First-principles data

With HSE, we obtain for Na3Y2ScTe6 (C2/m, no. 12) a computed energy gap of 1.68 eV.
Calculations on Ra2CaSeO6 (Fm-3m, no. 225) with HSE yield a computed energy gap of 3.90 eV.
With HSE, we obtain for KCdAs (P4/nmm) a computed energy gap of 0.89 eV.
Calculations on Sr2CuAu3Sb4 (P-4m2, no. 115) with r²SCAN+rVV10 yield a computed energy gap of 0.00 eV.
Calculations on GaVO2 (C2/m, no. 12) with HSE yield a computed energy gap of 0.00 eV.
With HSE, we obtain for BiMnO4 (Cmcm, no. 63) a computed energy gap of 2.29 eV.
Calculations on Bi2CrO6 (Aea2, no. 41) with HSE yield a computed energy gap of 2.58 eV. In experiments on Bi2CrO6 (phase not stated), the band gap is 2.05 eV.
With HSE, we obtain for In3TeCl7 (Cm, no. 8) a computed energy gap of 3.05 eV.
With r²SCAN, we obtain for Mg3Ni2Ga9 (Immm, no. 71) a computed energy gap of 0.00 eV.
Calculations on Na2NHSO3 (Pccn, no. 56) with HSE yield a computed energy gap of 5.57 eV.
Calculations on CuP3O9 (P212121, no. 19) with HSE yield a computed energy gap of 2.31 eV.
Calculations on Cs2Na12Te7 (P-6) with r²SCAN+rVV10 yield a computed energy gap of 2.50 eV.
Calculations on AcNi2Ir3 (P6/mmm, no. 191) with HSE yield a computed energy gap of 0.00 eV.
With HSE, we obtain for Y3SBr7 (P3m1, no. 156) a computed energy gap of 4.29 eV.
With HSE, we obtain for Tl2VTe3O12 (R-3m, no. 166) a computed energy gap of 2.51 eV.
With HSE, we obtain for AgV(SO4)2 (C2/m, no. 12) a computed energy gap of 2.79 eV.